DFT results

We ran PBEsol on GeBiSbTe4 in C2/m (biaxial ε∥ = -2.4%, (001) plane) and found that its energy relative to the unstrained cell is 7.481 meV/atom and its mean in-plane stress, positive in tension is -1.286 GPa. We ran GFN1-xTB (tight binding) on boron arsenide (BAs) in P63/mmc (biaxial ε∥ = +0.5%, (0001) plane) and found that its energy relative to the unstrained cell is 1.465 meV/atom and its mean in-plane stress, positive in tension is 2.710 GPa. We ran rigid-ion Morse (force field) on Li2CoGeO4 in P2/m (under uniaxial strain of +1% in the [010] direction) and found that its energy relative to the unstrained cell is 0.822 meV/atom and its uniaxial stress, positive in tension is 2.904 GPa. When MnFeCo2Ni4 in Pmm2 (+1% axial strain along [001] at fixed cross-section) is calculated with MEAM (force field), the energy relative to the unstrained cell is 0.935 meV/atom and the uniaxial stress, positive in tension is 2.635 GPa. When an ultrathin sheet of ordered WSe1.5S0.5 (in-plane εxx = εyy = +4.8%) is calculated with PET-OMAD-S (machine-learned potential), the energy relative to the unstrained cell is 64.23 meV/atom and the mean in-plane stress, positive in tension is 6.451 N/m. We ran r²SCAN on wurtzite zinc sulfide (under uniaxial strain of +2.25% in the [0001] direction) and found that its energy relative to the unstrained cell is 3.773 meV/atom and its uniaxial stress, positive in tension is 2.994 GPa. When β-FeB in Pnma (+2% biaxial strain in the (001) plane) is calculated with PBE (remark: doubtful), the energy relative to the unstrained cell is 9.368 meV/atom. We ran PET-OMat-S+D3(BJ) (machine-learned potential) on 3R-indium monoselenide (under uniaxial strain of -0.8% in the [11-20] direction) and found that its energy relative to the unstrained cell is 0.308 meV/atom and its uniaxial stress, positive in tension is -0.418 GPa. When pilsenite (Bi4Te3) in R-3m (biaxial ε∥ = -1.5%, (0001) plane) is calculated with SevenNet-0+D3(BJ) (machine-learned potential), the energy relative to the unstrained cell is 1.804 meV/atom and the mean in-plane stress, positive in tension is -0.601 GPa. When Ti2Ta2Ru5Ni in P4mm (-3.6% uniaxial strain along [100], other dimensions held) is calculated with PET-OMat-S (machine-learned potential), the energy relative to the unstrained cell is 21.17 meV/atom and the uniaxial stress, positive in tension is -13.22 GPa. When Fe5B2Si in I4/mcm (biaxial ε∥ = -1.6%, (001) plane) is calculated with PBE (remark: doubtful), the energy relative to the unstrained cell is 5.268 meV/atom. When Na4AsBr in I4/mmm (biaxial ε∥ = -1%, (001) plane) is calculated with PET-OMAD-S (machine-learned potential), the energy relative to the unstrained cell is 0.789 meV/atom and the mean in-plane stress, positive in tension is -0.451 GPa.